Calculated properties

Q: What does r2SCAN+rVV10 give for HCHO adsorbed on bare Rh(111) (coverage 1.01 per nm², intact)?
A: The shortest O(adsorbate)-Rh(surface) bond length is 2.12 Å, the shortest C(adsorbate)-Rh(surface) bond length is 2.06 Å, the largest C-O bond length change upon adsorption is 0.186 Å and the largest C-H bond length change upon adsorption is -0.014 Å.